DFT results

| compound | space group | system | theory | remark | result |
|---|---|---|---|---|---|
| HfZrO4 | Pc | Sc on Hf's site, polar orthorhombic phase, Hf and Zr in alternate (001) planes, charge +1, spin 1, about C1 symmetry | HSE06 | a lower, rearranged state exists | net spin on all the Hf atoms -0.02 electrons; net spin on all the O atoms 2.08 electrons; net spin on all the Sc atoms -0.02 electrons; net spin on all the Zr atoms -0.04 electrons |
| monoclinic hafnium oxide | - | point defect Se<sub>O</sub>, +3 charge state, spin-1/2, at the O site with 3 Hf neighbors at an average distance of 2.08 Å, near-C1 symmetry | r2SCAN on HSE06 geometries | this charge is never the stable one | net spin on all the Hf atoms 0.05 electrons; net spin on all the O atoms 0.50 electrons; net spin on all the Se atoms 0.45 electrons |